clean (0001) surface of ruthenium, surface Ru atom (bonded to 9 Ru, and to 2 C of the adsorbate; 0.2 Å above the adsorbate-free surface's top heavy atom; one of 2 alike) beside intact adsorbed dicobalt hexacarbonyl tert-butylacetylene, 0.63 nm⁻² coverage by r2SCAN ΔSCF on r2SCAN+rVV10 geometries (remark: its lab check passed, but had no case like this; partly dissociated, with a bond stretched by over 18%) -> Ru 3d5/2 binding energy (referenced to the Fermi level, calibrated to one measured line) 279.72 eV, Ru 3d5/2 binding energy shift relative to the substrate peak -0.28 eV, Ru 3d5/2 initial-state shift vs. the substrate line -0.27 eV, Ru 3d5/2 final-state shift vs. the substrate line -0.01 eV